Calculated properties

- Pb<sub>6</sub>S<sub>5</sub>Te (space group C2/m): OFR2 (remark: doubtful) electron band mass 0.17 mₑ
- Ca<sub>2</sub>ZnNAs (space group P2<sub>1</sub>/m): WC (remark: doubtful) electron band mass 0.70 mₑ
- BaCuAs (space group I4<sub>1</sub>md): hybrid DFT (HSE06) electron band mass 0.13 mₑ
- Sb2STe2 (space group Pm), sheet, 2 layers: r2SCAN+D3(BJ) electron band mass 0.15 mₑ
- Cd<sub>5</sub>SSe<sub>4</sub> (space group I-4m2): DFT (PBEsol) electron band mass 0.06 mₑ
- Cs<sub>4</sub>CrTe<sub>4</sub> (space group I-42m): DFT (r2SCAN) (remark: doubtful) electron band mass 1.56 mₑ
- RhTeBr (space group C2/m), ultrathin sheet, 1-layer-thick film: TASK electron band mass 0.43 mₑ
- GaS2 (space group P-1), sheet, 1 layer: vdW-DF-cx (remark: doubtful) electron band mass 0.38 mₑ
- FrLuSe<sub>2</sub> (space group R-3m): HSE12s electron band mass 0.41 mₑ
- USb<sub>2</sub>O<sub>6</sub> (space group C2/m), ultrathin sheet, 1-layer-thick film: r2SCAN+D3(BJ) (remark: doubtful) electron band mass 7.00 mₑ
- MgVO3 (space group Cmcm): MS1 electron band mass 2.25 mₑ
- HgHI (space group P1), sheet, 2 layers: HSEsol electron band mass 0.29 mₑ
- SnCl2 (space group C2/m), sheet, 1 layer: rVV10 electron band mass 0.48 mₑ
- B<sub>4</sub>AlSb<sub>2</sub>PAs<sub>2</sub> (space group Imm2): DFT (r2SCAN) electron band mass 0.29 mₑ
- Cd3ZnSe3Te (space group Cm): DFT (PBEsol) electron band mass 0.06 mₑ
- AgBSe<sub>2</sub> (space group I-42d): DFT (PBEsol) electron band mass 0.37 mₑ